First-principles data

Pb2TiSiO6 (P4/mmm) | DFT-PBE | enthalpy of formation: -2.0 eV atom⁻¹
RuCoCu4Al6 (P2/m) | DFT (LDA) (remark: doubtful: it includes the strain energy of another functional's geometry) | enthalpy of formation: -0.2 eV atom⁻¹
La2FeVO6 (P4/mmm) | DFT-PBE (remark: doubtful: it includes the strain energy of another functional's geometry) | enthalpy of formation: -2.7 eV atom⁻¹
Nb6PbSn (Pm-3) | DFT-PBE | enthalpy of formation: 0.0 eV atom⁻¹
Fe2NiB3 (Cmcm) | DFT-PBE | enthalpy of formation: -0.3 eV atom⁻¹
Er2Ni12P7 (P-6) | DFT-PBE | enthalpy of formation: -0.8 eV atom⁻¹
KBiMnO4 (Pna21) | PBE+U | enthalpy of formation: -1.7 eV atom⁻¹
Sr2HfZrO6 (I4/m) | DFT-r2SCAN | enthalpy of formation: -3.6 eV atom⁻¹
ZrSnSi2O8 (Pm) | DFT-PBEsol | enthalpy of formation: -2.6 eV atom⁻¹
CoCuIn3 (P3m1) | PET-OMat-S (machine-learned potential) | enthalpy of formation: 0.0 eV atom⁻¹
h-boron nitride | PET-OMat-S (machine-learned potential) (remark: doubtful: it includes the strain energy of another functional's geometry) | enthalpy of formation: -1.3 eV atom⁻¹ [measured: formation enthalpy = -254.4 kJ/mol (hexagonal, 298 K)]
CuZnO2 (Pmma) | rVV10 | enthalpy of formation: -0.8 eV atom⁻¹
TaNbO5 (Pmc21) | DFT-PBE | enthalpy of formation: -2.7 eV atom⁻¹
GaNbS4 (R-3m) | PET-MAD-S 1.6 (machine-learned potential) | enthalpy of formation: -0.5 eV atom⁻¹
Sc5Y2N7 (R-3m) | PET-MAD-S 1.6 (machine-learned potential) | enthalpy of formation: -2.1 eV atom⁻¹
K2NiF4 (potassium tetrafluoronickelate) (I4/mmm) | DFT-PBEsol (remark: not the ground state) | enthalpy of formation: -2.3 eV atom⁻¹
Pd4FePt3 (I4/mmm) | DFT-PBEsol | enthalpy of formation: -0.1 eV atom⁻¹
TaZrC2 (P4/nmm) | DFT-PBE (remark: doubtful: it includes the strain energy of another functional's geometry) | enthalpy of formation: -0.8 eV atom⁻¹
SrPbGe2O6 (P4/mmm) | DFT-PBEsol | enthalpy of formation: -1.9 eV atom⁻¹
HfSnO4 (P-4m2) | DFT-PBE | enthalpy of formation: -2.5 eV atom⁻¹
WMoRuB2 (Cmmm) | SevenNet-l3i5 (machine-learned potential) | enthalpy of formation: -0.3 eV atom⁻¹
Fe2Co4ZnSi (R-3m) | DFT-r2SCAN (remark: doubtful: it includes the strain energy of another functional's geometry) | enthalpy of formation: -0.3 eV atom⁻¹
Ta3SnS6 (P63/mcm) | DFT-PBE (remark: doubtful: it includes the strain energy of another functional's geometry) | enthalpy of formation: -1.0 eV atom⁻¹
SnGe7C4 (Cm) | DFT (LDA) | enthalpy of formation: 0.6 eV atom⁻¹
FeCo2Pd (Pmm2) | DFT-PBEsol | enthalpy of formation: 0.1 eV atom⁻¹
WNbSe2Te2 (P3m1) | optB88-vdW | enthalpy of formation: -0.4 eV atom⁻¹
SiSe2 (silicon diselenide) (P63/mmc) | r2SCAN+D3(BJ) (remark: doubtful: it relaxed to a cell whose proportions differ from the given one's by over 8%) | enthalpy of formation: 0.0 eV atom⁻¹ [measured: SiSe2 (phase not stated): formation enthalpy = -177.6 kJ/mol (single crystal, 298.15 K, fluorine combustion calorimetry)]
Pb2SnZrO6 (Fm-3m) | DFT-r2SCAN | enthalpy of formation: -2.1 eV atom⁻¹
Pb2ZrTiO6 (PZT 50/50) (P4/mmm) | SevenNet-0 (machine-learned potential) | enthalpy of formation: -2.4 eV atom⁻¹
BaCa2PbSe (P4/mmm) | RPBE | enthalpy of formation: -0.9 eV atom⁻¹
CuAu-ordered copper indium diselenide | WC | enthalpy of formation: -0.4 eV atom⁻¹ [measured: CuInSe2 (I-42d): formation enthalpy = -200 kJ/mol, or -0.52 eV/atom]
Fe2SiO4 (ferrous orthosilicate) (Fmm2) | DFT (LDA) | enthalpy of formation: -1.9 eV atom⁻¹ [measured: Fe2SiO4 (fayalite, Pnma): formation enthalpy = -1479.9 kJ/mol, or -2.1912 eV/atom (298 K)]